Computed values

rev-vdW-DF2 run on HfS₈SnTiZr in P2/m finished: 589 nm reflectivity = 42.20 %, index of refraction at 589 nm = 3.345, 589 nm extinction coefficient = 2.067, index of refraction at 193 nm = 1.969, 193 nm extinction coefficient = 2.273
r2SCAN run on C₄Hf₄NZr₄ in C2/m finished: volume per atom = 15.4 Å^3/atom
rMS-RPBEl run on As₃CrMoP in Cm (remark: doubtful: it includes the strain energy of another functional's geometry) finished: formation energy per atom = -0.25 eV/atom
r2SCAN run on AgZn₂Zr₃ in P4/mmm, point defect Ag_Zr⁰ (13-fold site), supercell of 24 atoms finished: average displacement of first-nearest-neighbor atoms away from the defect site = -0.044 angstrom, max. displacement of host atoms = 0.192 angstrom
r2SCAN run on Sr2MgAg in P4/mmm, (110) surface, 11.1 Å film finished: mean NN distance = 3.303 angstrom, slab thickness between the outermost nuclei = 8.602 angstrom, smallest interatomic separation = 3.189 angstrom
r2SCAN run on zinc monoxide in F4̄3m finished: a-axis length = 4.564 angstrom; vs experiment: a = 4.47 Å (zinc-blende)
SevenNet-l3i5 (machine-learned potential) run on Li₂O₁₂Ru₃Sc₂Ti in P1 finished: formation energy per atom = -2.04 eV/atom
r2SCAN run on NbNiO₄ in I4₁md finished: hole conductivity effective mass (directional harmonic mean) = 3.714 m₀, G_VRH = 89.25 GPa, Hill-averaged Young's modulus = 232.1 GPa, single-crystal elastic constant C11 = 364.0 GPa, single-crystal elastic constant C12 = 25.49 GPa, single-crystal elastic constant C13 = 151.8 GPa
PBEsol run on SrRuRhSi2 in I-4m2, (100) surface, 8.3 Å film finished: density of states N(E) averaged over approximately EF ± 0.2 eV = 0.612 states/eV per atom
N12 run on Mo₄Nb₂TaW₄ in C2/m finished: density of states N(E) averaged over approximately EF ± 0.4 eV = 0.478 states/eV per atom
PBEsol run on NTiZr₂ in Immm, point defect Tiᵢ⁰, pure-element reservoirs, 36-atom supercell finished: E_f = 3.67 eV
r2SCAN run on AsRhS in P2₁3 finished: volume per atom = 16.3 Å^3/atom
SevenNet-l3i5+D3(BJ) (machine-learned potential) run on BaBiCdF in P4/nmm (remark: doubtful: the cell is unstable against strain in DFT) finished: single-crystal elastic constant C44 = 10.24 GPa, polycrystalline Poisson's ratio ν (Hill average) = 0.394, speed of sound (longitudinal, polycrystalline) = 3.029 km/s, polycrystalline transverse sound velocity = 1.268 km/s, Debye characteristic temperature from elastic data = 142.6 K
BEEF-vdW run on Hf₂IrPd in C2/m (remark: doubtful: it includes the strain energy of another functional's geometry) finished: formation energy per atom = -0.81 eV/atom
r2SCAN run on BaPtIn3 in I4mm, (100) surface, 9.5 Å film finished: E_surf = 0.71 J m-2
r2SCAN run on CuIrSc₂ in P4/mmm, point defect Sc_Ir⁰, pure-element reservoirs, 32-atom supercell finished: E_f = 3.30 eV
MACE-MPA-0 (machine-learned potential) run on NbNiSn(110) surface in F4̄3m, 12.6 Å slab finished: E_surf = 1.66 J m-2
mBEEF run on Ag₅Cu₃ in Pmm2 finished: density of states N(E) averaged over approximately EF ± 0.4 eV = 0.270 states/eV per atom
PBEsol run on NbNi in Pmma finished: volume per atom = 13.8 Å^3/atom
r2SCAN run on ZrFe4Si2 in P42/mnm (remark: doubtful) finished: single-crystal elastic constant C11 = 106.2 GPa, single-crystal elastic constant C12 = 170.9 GPa, single-crystal elastic constant C13 = 140.1 GPa, single-crystal elastic constant C33 = 228.9 GPa, single-crystal elastic constant C44 = 42.06 GPa
HSE12s run on Sc3Te4 in Cmmm, Cl substituting for Te (5-fold site), 1 in 16 finished: density of states N(E) averaged over approximately EF ± 0.4 eV = 0.349 states/eV per atom
PBEsol run on AsTeY in P4/nmm, point defect V_As⁰, pure-element reservoirs, 48-atom supercell finished: E_f = 1.30 eV
HSE06 run on HfO₄V(001) surface in Pmmm, 10.0 Å slab finished: net spin moment = 0.17 Bohr magnetons per atom
r2SCAN run on Ta2WGe3Si3 in C2, (001) surface, 6.6 Å film finished: density of states N(E) averaged over approximately EF ± 0.2 eV = 0.630 states/eV per atom
HSE06 run on AlIn₂Sb₃ in Imm2 finished: volume per atom = 26.4 Å^3/atom
r2SCAN run on Pt9Sn2Bi in P4/mmm, neutral Pt vacancy (site 1 of 4), 24-atom cell finished: average displacement of first-nearest-neighbor atoms away from the defect site = -0.013 angstrom, max. displacement of host atoms = 0.072 angstrom
HSE06 run on MgCdZn2O4 in Cmmm, neutral Mg-on-Cd antisite, 32-atom cell finished: theoretical widest DOS gap near the Fermi level EF = 2.673 eV, theoretical E_LUMO − E_HOMO = 2.673 eV
MACE-MPA-0 (machine-learned potential) run on C₂MoTaV(112̄0) surface in R3m, 9.1 Å slab finished: E_surf = 2.83 J m-2
LAK run on digallium tetraiodide in Cm, point defect Br_I (site 3 of 3), 1 in every 16 substituted (remark: doubtful: it includes the strain energy of another functional's geometry) finished: substitution energy = -0.51 eV
r2SCAN run on FeIr2Pt in I-4m2, Ru substituting for Fe, 1 in 8 finished: density of states N(E) averaged over approximately EF ± 0.4 eV = 0.840 states/eV per atom, spin polarization near the Fermi level = -7.47 %, total spin moment ms of the cell = 25.81 Bohr magnetons, maximum atom-resolved spin moment = 3.390 Bohr magnetons
HSE06 run on Ga₇N₃P₄ in Cm, point defect Si_Ga (site 4 of 7), 1 in every 21 substituted finished: substitution energy = -0.17 eV
OFR2 run on Al₅Ni₂Zr in C2/m, point defect Hf_Zr, 1 in every 4 substituted (remark: doubtful) finished: density of states N(E) averaged over approximately EF ± 0.4 eV = 0.303 states/eV per atom